First-principles data

* amorphous InGaZnO4 quenched at 3 K/ps, Zn atom (bonded to 4 O at 1.98 to 2.10 Å), defect-free, melt-quenched sample 4: LAK on r2SCAN geometries (remark: such values missed their lab check; a learned potential made the glass) ⁶⁷Zn C_Q -23.3 MHz